{"compound": "tetragonal Mg2 S3 Se1 Zn2", "space_group": "P4/mmm", "method": "AM05", "elastic constant C33 [GPa]": 159.6, "elastic constant C44 [GPa]": 47.71, "Poisson's ratio (Hill average)": 0.232, "longitudinal speed of sound in a polycrystal [km/s]": 5.960, "transverse speed of sound in a polycrystal [km/s]": 3.523, "elastic Debye temperature [K]": 445.4}
{"compound": "monoclinic F4 Fe1 Mg1", "space_group": "C2/c", "method": "BEEF-vdW", "largest spin moment on one atom [μB]": 3.677}
{"compound": "delafossite CuAlO₂", "space_group": "R3̄m", "system": "Cu-site Bi (Bi_Cu), substituted fraction x = 1/13", "method": "HSE06", "lattice constant a [Å]": 2.860, "lattice constant c [Å]": 17.24, "mean distance from the doped site to its 2 nearest neighbours [Å]": 2.201, "change in volume per atom [%]": 2.199}
{"compound": "monoclinic Hf3 N4 Ti1 Zr8", "space_group": "C2/m", "method": "SevenNet-l3i5 (machine-learned potential)", "bulk modulus [GPa]": 123}